Calculated properties

r²SCAN+rVV10 run on α-AlF₃(01-12) with an added AlF₃ monomer, reaction Al* + 3 F* + Sn(acac)2(g) → AlF2(acac)(g) + SnF(acac)(g) at the added Al atom (originally bonded to 5 F), 1.92 nm² cell (remark: this method missed its lab check on which materials etch) finished: overall energy of reaction per atom etched = 2.09 eV